Task: estimate the HSE result for F<sub>C</sub> in cubic diamond (C) (charge 0, spin 3/2, about C3v symmetry, nucleus: C with 4 C at 1.47 to 1.55 Å, 1.47 Å from the atom with the most spin, mean of 3 alike) (remark: a state with opposed spins is lower; not HSE06's ground state).
Answer: smallest-magnitude principal component of the carbon-13 HFC tensor -9.76 MHz, principal ¹³C hyperfine coupling constant of intermediate magnitude -10.9 MHz, ¹³C hyperfine principal value A<sub>zz</sub> (largest in magnitude) -11.6 MHz and core polarisation term of the ¹³C isotropic HFCC 1.19 MHz

Task: estimate the B2GP-PLYP-D3(BJ)//ωB97X-D3(BJ) result for the gas-phase dissociative ionization e⁻ + SnH(OMe)3 → SnH(OMe)2⁺ + OCH3 + 2 e⁻ (remark: not checked against measurements).
Answer: thermodynamic threshold (T = 0 K) 10.56 eV

Q: What does ωB97M-V//ωB97X-D3(BJ) give for the gas-phase dissociation IMe⁺ → C4H5N2⁺ (SMILES C[N+]1=[C-][N]C=C1) + CH3 (parent molecule: 1,3-dimethylimidazol-2-ylidene) (remark: not checked against measurements)?
A: The E<sub>diss</sub> at 0 K is 3.99 eV.

Q: What does RPBE//rev-vdW-DF2 give for the reaction Ru(acac)2(CO)2(g) + 1/9 (CH3)3CNH2(g) → Ru(s) + Hacac(g) + 16/9 CH3CCH(g) + 2 CO2(g) + 1/9 HCN(g) (Hacac: acetylacetone (enol), acac: acetylacetonate) (remark: this method missed its lab check, putting depositions too far uphill)?
A: The electronic energy of reaction is 2.51 eV, the Gibbs reaction energy at 200 °C, all gases at 1 bar each is -0.61 eV, the Gibbs reaction energy at 300 °C, all gases at 1 bar each is -1.20 eV and the Gibbs reaction energy at 400 °C, all gases at 1 bar each is -1.78 eV.

Q: What does r2SCAN+rVV10 + spin-orbit coupling give for Nb on Mo's site beside N on S's site in free-standing monolayer 2H-MoS2 (remark: such values missed their lab check)?
A: The transition level ε(0/−) measured from the VBM is 0.85 eV, the transition level ε(0/−) measured down from the CBM is 0.88 eV, the CTL (0/-1) w.r.t. vacuum is -5.27 eV, the transition level ε(−/2−) measured from the VBM is 1.90 eV, the transition level ε(−/2−) measured down from the CBM is -0.17 eV and the CTL (-1/-2) w.r.t. vacuum is -4.23 eV.

Q: What does r²SCAN give for Pd<sub>Ga</sub> in β-Ga<sub>2</sub>O<sub>3</sub> in C2/m, #12 (ground-state configuration in each charge state) (remark: the supercell may bias an open shell's anisotropy; not checked against measurements)?
A: The slope of defect formation energy vs. (001) biaxial tensile strain, charge state -1, Fermi level at VBM is -159 meV/% and the dE_f/dε (uniaxial stress ∥ [100], tensile ε > 0, q = -1, E<sub>F</sub> = E<sub>VBM</sub>) is -34 meV/%.

Q: What does RPBE give for CrB-type YSi in Cmcm, #63 (remark: not checked against measurements)?
A: The ballistic conductance per unit area across the (111) plane is 0.516 ×10¹⁵ S/m² and the direction-averaged specific Sharvin conductance is 0.422 ×10¹⁵ S/m².

Q: What does rev-vdW-DF2 give for SiH<sub>2</sub> on clean RuAl(110) (coverage 1.00 per nm², reacted: split into SiH (on Ru) and H (on Ru), 1 Si-H bond opened) (remark: the same calculation in r2SCAN+rVV10 missed its lab check; other products may be lower)?
A: The adsorption energy of the reacted state relative to the gas-phase molecule (negative if exothermic) is -4.71 eV.

Q: What does r2SCAN ΔSCF on r2SCAN+rVV10 geometries give for a Cl atom (in C2H6ClSi; bonded to Si, and to Ga of the surface) of reacted SiMe3Cl (split into C2H6ClSi (on Ga and N) and CH3 (on Ga)) on clean GaN(10-10) surface (adsorbed at a surface density of 1.01 × 10¹⁴ per cm²) (remark: not checked against measurements; other products may be lower)?
A: The Cl 2p3/2 XPS chemical shift from Cl bound to Si in gas-phase chlorotrimethylsilane (TMSCl) is -0.06 eV, the initial-state part of the Cl 2p3/2 shift (relative to Cl bonded to Si in gaseous SiMe3Cl) is 1.70 eV and the final-state (screening) part of the Cl 2p3/2 shift (relative to Cl bonded to Si in gaseous SiMe3Cl) is -1.76 eV.

Task: estimate the ωB97X-D3(BJ) result for gaseous Ru(acac)(cod)⁻ (singlet, anion of: (acetylacetonato)(1,5-cyclooctadiene)ruthenium).
Answer: energy of zero-point vibrations 8.025 eV

Q: What does ωB97M(2) with measured sublimation enthalpies give for the reaction 2 Al(CH3)3(g) + 1/2 [CoCl2]2(g) + H2(g) → Co(s) + 2 Al(CH3)2Cl(g) + 2 CH4(g) (remark: the same calculation in ωB97M-V missed its lab check)?
A: The heat of reaction at 298 K (ΔH) is -3.76 eV.

Q: What does ωB97X-D3(BJ) give for gaseous SnMe(OH)2⁺ (singlet, cation of: dihydroxo(methyl)tin)?
A: The Sn Hirshfeld charge is 1.02 e, the Hirshfeld charge of the methyl ligand is 0.17 e and the Hirshfeld q(OH) per ligand is -0.10 e.

Q: What does r²SCAN give for an isolated 1.12 nm thick (110) slab of Mo in Im-3m, #229 (5 monolayers) (remark: this method missed its lab check on elements' work functions)?
A: The WF is 4.51 eV.

Q: What does ωB97M-V/SMD//B3LYP-D4 give for the second intermediate in the aqueous cleavage of the Zr-O bond of ZrF3-OZr(OH)3 (a cluster model of ZrO2) by H3PO4 (3 further explicit waters, etchant at 1 mol/L, a path on which the metal first binds the new group; at this point: with the bond whole and a new group other than water on the metal)?
A: The Wiberg index of the scissile Zr–O bond to the leaving group is 0.37, the IAO net charge q(Zr) of the central atom is 1.88 e and the intrinsic atomic orbital (IAO) charge of the departing oxygen is -0.82 e.

Task: estimate the rev-vdW-DF2//r2SCAN+rVV10 result for the reaction CH3* + H* → CH4(g) (recombinative desorption) at two bonded surface atoms (Ge-CH3 and Ge-H) on otherwise hydrogen-covered silicon (110) surface (1.25 nm² slab cell) (remark: not checked against measurements).
Answer: reaction energy including product desorption 0.78 eV, ΔE<sub>r</sub> to the adsorbed product state, prior to desorption 0.63 eV and E<sub>des</sub> of the gaseous product 0.15 eV

Task: estimate the r²SCAN result for the (N<sub>O</sub> + N<sub>O</sub>) complex in baddeleyite (ZrO<sub>2</sub>) (charge +3, at a 3-fold site of O, C1 symmetry, atom: one of the defect's two N, with 1 N and 3 Zr as neighbours).
Answer: on-site force constant along the stiffest axis (all other atoms fixed) 94.1 eV/Å², middle eigenvalue of the on-site force-constant matrix with all other atoms held fixed 7.08 eV/Å² and smallest eigenvalue of the on-site force-constant matrix with all other atoms held fixed 5.30 eV/Å²

Q: What does r²SCAN give for an isolated 3.06 nm thick (100) slab of ScAl<sub>3</sub> in Pm-3m, #221 (15-layer slab, Al-terminated on both sides)?
A: The relaxed interlayer distance between layers 1 and 2 from the top is 2.066 angstrom, the relaxed interlayer distance between layers 2 and 3 from the top is 2.059 angstrom and the relaxed interlayer distance between layers 3 and 4 from the top is 2.049 angstrom.

Q: What does PBEsol + Boltzmann transport with a constant mean free path give for Sn<sub>2</sub>PdLa in Cmcm, #63 (at the r2SCAN equilibrium geometry, lattice constants ordered a < c < b) (remark: the same calculation in r2SCAN missed its lab check; a component's sign depends on the scattering that is assumed; so anisotropic that a polycrystal's value can lie far from the mean)?
A: The normal Hall coefficient at 295 K (low field along a, negative for n-type conduction) is 7.39 ×10⁻¹⁰ m³/C, the ordinary low-field Hall coefficient R<sub>H</sub> for B ∥ b at 295 K (negative for electrons) is 1.66 ×10⁻¹⁰ m³/C, the initial slope dρ_H/dB of the ordinary Hall resistivity at 295 K for B ∥ c (negative if electron-like) is -0.118 ×10⁻¹⁰ m³/C and the orientationally averaged weak-field ordinary Hall coefficient at 295 K is 2.98 ×10⁻¹⁰ m³/C.

Q: What does GGA-PBEsol give for (Ca, W):Hf<sub>0.5</sub>Zr<sub>0.5</sub>O<sub>2</sub>, antipolar orthorhombic Pbca, Ca/(all cations) = 6.25%, W/(all cations) = 6.25% (no applied stress, one SQS realization with cell contents Hf<sub>14</sub>Zr<sub>14</sub>Ca<sub>2</sub>W<sub>2</sub>O<sub>64</sub>) (remark: not checked against measurements)?
A: The smallest pseudocubic lattice constant is 5.015 angstrom, the intermediate axis length of the pseudocubic unit cell is 5.071 angstrom and the longest edge of the pseudocubic cell is 5.230 angstrom.

Task: estimate the LAK ΔSCF on r2SCAN geometries result for an O atom (of a hydroxyl; neighbours Zn at 2.13 Å (which has 4 O), In at 2.17 Å (5 O), In at 2.39 Å (5 O); H at 1.018 Å; 1.02 Å from the defect) at interstitial H (charge +1; as a hydroxyl; nearest metals In at 2.5 Å, Zn at 2.5 Å, In at 2.7 Å, In at 2.7 Å and Zn at 2.7 Å) in amorphous In-Ga-Zn-O (In:Ga:Zn = 1:1:2) (remark: a learned potential made the glass; without the cell's charged background, about 0.2 eV higher per unit of positive charge).
Answer: ΔBE(O 1s) relative to the O mean in the defect-free film 1.53 eV

Task: estimate the RPBE result for the Ir(111) (fcc)/PtSi(010) (MnP-type) contact (lower crystal first, 15:3 ratio of surface cells, max. strain 2.9%, 4° between close-packed directions of adjacent crystals) (remark: the same calculation in r2SCAN missed its lab check; an idealized interface).
Answer: work of adhesion between bottom Ir and top PtSi 2.91 J/m^2

Task: estimate the transition-state theory on r2SCAN+rVV10 result for the reaction Mo(NtBu)2(NMe2)2 → Mo(NtBu)2(NMe2)* + NMe2* (Mo(NtBu)2(NMe2)2 = bis(tert-butylimido)bis(dimethylamido)molybdenum) at a full inhibitor layer of acetylacetone (enol) (bound by Hacac → C5H7O2* + ½ H2; 3.4 per nm²), less one molecule per cell, on clean TiN(100) surface (supercell area 1.78 nm², p<sub>gas</sub> = 10 Pa) (remark: not checked against measurements; a product has no bond to the surface, and might desorb; an unconfirmed saddle; with estimated vibrations).
Answer: log₁₀ of the net reaction rate per surface site (s⁻¹) at 150 °C, side reactions ignored -26.7, log₁₀ of the net reaction rate per surface site (s⁻¹) at 250 °C, side reactions ignored -23.0 and log₁₀ of the net reaction rate per surface site (s⁻¹) at 350 °C, side reactions ignored -20.4

Task: estimate the ωB97M-V/C-PCM//B3LYP-D4 result for the aqueous cleavage of the Si-O bond of Si(OH)2-O in the ring Si(OH)2O(SiH2O)2 (a cluster model of strained SiO2) by HF with H3O⁺ (3 further explicit waters, etchant at 1 mol/L, its parts already together, associative path) (remark: this method missed its lab check; in ωB97M-V/SMD it lies below a neighboring minimum, so is no barrier from that side).
Answer: ΔG‡ for Si-O bond cleavage via TS3 measured from the separated reactants at 25 °C 39.6 kJ/mol

Task: estimate the RPBE result for Mn segregated at the Σ5 (210)[001] symmetric tilt grain boundary in fcc Rh (1 solute atom per 0.81 nm²) (remark: only its sign in r2SCAN was checked against measurements).
Answer: Rice-Wang ΔW<sub>sep</sub> per solute, most favorable free-surface site on either side of the fracture (< 0 embrittling) -0.29 eV

Q: What does HSE give for Sm-doped polar orthorhombic Hf<sub>0.5</sub>Zr<sub>0.5</sub>O<sub>2</sub> (Pca2₁) with Sm on 12.5% of cation sites and charge-compensating vacancies on 3.12% of O sites (no applied stress, one SQS realization with cell contents Hf<sub>14</sub>Zr<sub>14</sub>Sm<sub>4</sub>O<sub>62</sub>) (remark: not checked against measurements; the polar phase is strongly distorted)?
A: The a is 5.242 angstrom, the b lattice parameter is 5.113 angstrom and the unit-cell edge c is 5.151 angstrom.

Task: estimate the ωB97M-V//ωB97X-D3(BJ) result for dissociative electron capture by gaseous FeOBr<sub>2</sub> to give FeBr<sub>2</sub> + O⁻ (remark: not checked against measurements; unsure, as CCSD(T) disagrees).
Answer: thermodynamic threshold (T = 0 K) 0.40 eV

Q: What does HSE06-D3(BJ)//r2SCAN+rVV10 give for the reaction SiMe3Cl → SiMe3* + Cl* (SiMe3Cl = chlorotrimethylsilane) on amorphous Al<sub>2</sub>O<sub>3</sub> with 7.2 OH/nm² (lateral cell area: 1.11 nm²) (remark: r2SCAN+rVV10 missed its lab check on barriers; one patch of a glass that a learned potential made; the slab has a lower form)?
A: The activation energy from the adsorbed state is 1.18 eV and the energy of the transition state with respect to the separated reactants is 0.33 eV.

Task: estimate the r2SCAN ΔSCF on r2SCAN+rVV10 geometries result for a C atom (bonded to 3 H and Al; one of 2 alike) of intact adsorbed AlMe2Cl on bare (111)-oriented copper surface (adsorbed at a surface density of 1.14 × 10¹⁴ per cm²) (remark: not checked against measurements).
Answer: C 1s binding energy shift relative to C bonded to 3 H and Al in gas-phase AlMe2Cl, with the work function of the adsorbate-free surface added -2.27 eV, initial-state part of the C 1s shift (relative to C bonded to 3 H and Al in gaseous AlMe2Cl, after adding the adsorbate-free surface's work function) 0.06 eV and final-state (screening) part of the C 1s shift (relative to C bonded to 3 H and Al in gaseous AlMe2Cl, after adding the adsorbate-free surface's work function) -2.33 eV

Task: estimate the r2SCAN+rVV10 result for Y-substituted wurtzite GaN (41.7% cation-site substitution) (0 GPa, one Ga<sub>28</sub>Y<sub>20</sub>N<sub>48</sub> quasirandom supercell, lowest of the unconstrained ferroelectric switching paths found, 48 formula units).
Answer: V‡ per cation site 27.97 Å^3, axial ratio c/a at the transition state 1.523 and calculated band-gap energy (at the transition state) 2.0 eV

Q: What does harmonic transition-state theory on r2SCAN+rVV10//rev-vdW-DF2 give for the elementary step *SiHF<sub>3</sub> → *SiHF<sub>2</sub> + *F on the Si/Ti-terminated (131) facet of TiSi<sub>2</sub> (C54 structure, a < b < c) (remark: the same calculation in rev-vdW-DF2 missed its lab check on barriers; the barrier may be too low, as DFT didn't follow the whole path)?
A: The decadic logarithm of the forward rate coefficient in s⁻¹ at 200 °C is 11.9, the decadic logarithm of the forward rate coefficient in s⁻¹ at 300 °C is 12.0, the decadic logarithm of the forward rate coefficient in s⁻¹ at 400 °C is 12.1, the log10 k<sub>b</sub> (s⁻¹ per site, unit coverages) at 300 °C is 4.5 and the reactive sticking coefficient at 300 °C (log10) is 0.0.

Q: What does ωB97M-V without VV10//ωB97X-D3(BJ) give for gaseous AlHI2 (name: hydridodiiodoaluminium)?
A: The permanent dipole moment (PDM) is 0.62 D.

Q: What does RPBE//r2SCAN+rVV10 give for the reaction SiH4(g) → SiH3* + H* (dissociative adsorption) at the two atoms of one dimer (bare Si and bare Si) on clean Si(001)-2×1, with one Sn atom just under the site (2.36 nm² cell) (remark: r2SCAN+rVV10 missed its lab check on barriers)?
A: The activation barrier relative to the adsorbed state is 0.30 eV, the E<sub>TS</sub> − E(separated reactants) is 0.33 eV and the reverse activation energy is 1.99 eV.